Computed values

PF3 in Ama2 was studied in r2SCAN+D3(BJ) (remark: doubtful), where its harmonic average of the effective mass of holes over crystal directions equals 5.516 m_e.
Within PBEsol, Y2Ba2O4IBr in P4mm (remark: doubtful: two programs disagree under PBEsol) is found to have a harmonic average of the effective mass of holes over crystal directions of 2.163 m_e.
Within HLE16, Ca4Bi2O in I4/mmm (+2.4% shear strain between [001] and [100]) is found to have a harmonic average of the effective mass of holes over crystal directions of 0.256 m_e.
Within mBJ, MgCd4Se5 in I-4 is found to have a harmonic average of the effective mass of holes over crystal directions of 0.472 m_e.